DFT results

[r2SCAN] Sc4COS2 in P2/m: mean Bader charge (Sc) = 1.70 e, mean Bader charge (C) = -2.29 e, mean Bader charge (O) = -1.55 e, mean Bader charge (S) = -1.48 e
[r2SCAN] In3Sr2Ge2 in C2/m, No. 12: mean Bader charge (Sr) = 1.32 e, mean Bader charge (In) = -0.21 e, mean Bader charge (Ge) = -1.01 e
[r2SCAN+rVV10] UCa2Cs3Se6 in C2/m, No. 12: mean Bader charge (Cs) = 0.77 e, mean Bader charge (Ca) = 1.50 e, mean Bader charge (U) = 2.05 e, mean Bader charge (Se) = -1.23 e
[r2SCAN] GaNiFeV in I-4m2, No. 119: mean Bader charge (V) = 0.99 e, mean Bader charge (Fe) = -0.31 e, mean Bader charge (Ni) = -0.63 e, mean Bader charge (Ga) = -0.05 e
[r2SCAN] BiAg3Y2S6 in C2/m, No. 12: mean Bader charge (Ag) = 0.50 e, mean Bader charge (Y) = 2.03 e, mean Bader charge (Bi) = 1.35 e, mean Bader charge (S) = -1.15 e
[r2SCAN] Rh2Co5 in C2/c, No. 15: mean Bader charge (Co) = 0.18 e, mean Bader charge (Rh) = -0.44 e
[r2SCAN] CrMgB4 in Pbam, No. 55: mean Bader charge (Mg) = 1.71 e, mean Bader charge (Cr) = 0.97 e, mean Bader charge (B) = -0.67 e
[r2SCAN] In3IrSc3Si2 in P-62m, No. 189: mean Bader charge (Sc) = 1.53 e, mean Bader charge (Ir) = -1.85 e, mean Bader charge (In) = 0.10 e, mean Bader charge (Si) = -1.52 e
[r2SCAN] Au8Ag4Sb in Pmm2, No. 25: mean Bader charge (Ag) = 0.25 e, mean Bader charge (Au) = -0.15 e, mean Bader charge (Sb) = 0.21 e
[r2SCAN] BaCeCuS4 in P21/m: mean Bader charge (Ba) = 1.49 e, mean Bader charge (Ce) = 1.95 e, mean Bader charge (Cu) = 0.51 e, mean Bader charge (S) = -0.99 e
[r2SCAN+rVV10] BiY4Sb2As in P2/m, No. 10: mean Bader charge (Y) = 1.75 e, mean Bader charge (Bi) = -1.66 e, mean Bader charge (Sb) = -1.74 e, mean Bader charge (As) = -1.86 e
[r2SCAN] Y3Ni4In4 in Immm: mean Bader charge (Y) = 1.62 e, mean Bader charge (Ni) = -1.01 e, mean Bader charge (In) = -0.20 e
[r2SCAN+U] PuLaKBr6 in P-31c, No. 163: mean Bader charge (K) = 0.87 e, mean Bader charge (La) = 2.00 e, mean Bader charge (Pu) = 1.56 e, mean Bader charge (Br) = -0.74 e
[r2SCAN] RhPtSb4 in P21/c: mean Bader charge (Rh) = -0.61 e, mean Bader charge (Pt) = -0.89 e, mean Bader charge (Sb) = 0.38 e
[r2SCAN] Cu2SrSb2 in P4/nmm, No. 129: mean Bader charge (Sr) = 1.42 e, mean Bader charge (Cu) = -0.13 e, mean Bader charge (Sb) = -0.58 e
[r2SCAN] Mo3KCsO10 in P-1, No. 2: mean Bader charge (Cs) = 0.92 e, mean Bader charge (K) = 0.90 e, mean Bader charge (Mo) = 2.77 e, mean Bader charge (O) = -1.01 e
[r2SCAN+U] NiMg2Tl3F9 in P-3m1, No. 164: mean Bader charge (Tl) = 0.88 e, mean Bader charge (Mg) = 1.80 e, mean Bader charge (Ni) = 1.50 e, mean Bader charge (F) = -0.86 e
[r2SCAN+U+rVV10] VFr2I6 in R-3m, No. 166: mean Bader charge (Fr) = 0.83 e, mean Bader charge (V) = 1.45 e, mean Bader charge (I) = -0.52 e
[r2SCAN] Ca3Ag2Au in P4/mmm: mean Bader charge (Ca) = 1.35 e, mean Bader charge (Ag) = -1.26 e, mean Bader charge (Au) = -1.53 e
[r2SCAN] Al9Ni3La2 in C2/c, No. 15: mean Bader charge (La) = 1.06 e, mean Bader charge (Ni) = -2.33 e, mean Bader charge (Al) = 0.54 e
[r2SCAN] Mg4SrGe2 in P42/mnm, No. 136: mean Bader charge (Sr) = 1.36 e, mean Bader charge (Ge) = -2.97 e
[r2SCAN] In5Cu7Zr in Imm2, No. 44: mean Bader charge (Zr) = 1.44 e, mean Bader charge (Cu) = -0.25 e, mean Bader charge (In) = 0.06 e
[r2SCAN] NbPa3Tl4O12 in Im-3m, No. 229: mean Bader charge (Tl) = 0.75 e, mean Bader charge (Pa) = 2.98 e, mean Bader charge (Nb) = 2.87 e, mean Bader charge (O) = -1.23 e
[r2SCAN] LaAuZn2 in F-43m: mean Bader charge (La) = 1.44 e, mean Bader charge (Au) = -1.13 e, mean Bader charge (Zn) = -0.15 e
[r2SCAN+rVV10] PuCa4Te5 in I4/mmm, No. 139: mean Bader charge (Ca) = 1.47 e, mean Bader charge (Pu) = 1.37 e, mean Bader charge (Te) = -1.45 e
[r2SCAN+U] VCdO3 in Pnma, No. 62: mean Bader charge (Cd) = 1.36 e, mean Bader charge (V) = 2.13 e, mean Bader charge (O) = -1.16 e
[r2SCAN] Al2Cu4Pd in I4/mmm, No. 139: mean Bader charge (Pd) = -1.87 e, mean Bader charge (Cu) = -0.39 e, mean Bader charge (Al) = 1.71 e
[r2SCAN] Ca3P14 in P21/c, No. 14: mean Bader charge (Ca) = 1.52 e, mean Bader charge (P) = -0.33 e
[r2SCAN] Zn11FeSc in C2/m, No. 12: mean Bader charge (Sc) = 1.54 e, mean Bader charge (Fe) = -0.03 e, mean Bader charge (Zn) = -0.14 e
[r2SCAN+U] CrGaIn2O6 in R3, No. 146: mean Bader charge (In) = 1.96 e, mean Bader charge (Ga) = 2.00 e, mean Bader charge (Cr) = 1.88 e, mean Bader charge (O) = -1.30 e
[r2SCAN] Sc7Rh2Se2 in Imm2: mean Bader charge (Sc) = 1.34 e, mean Bader charge (Rh) = -3.04 e, mean Bader charge (Se) = -1.65 e
[r2SCAN+rVV10] Sc2Rb2Sb2S in I4/mmm, No. 139: mean Bader charge (Rb) = 0.73 e, mean Bader charge (Sc) = 1.64 e, mean Bader charge (Sb) = -1.64 e, mean Bader charge (S) = -1.47 e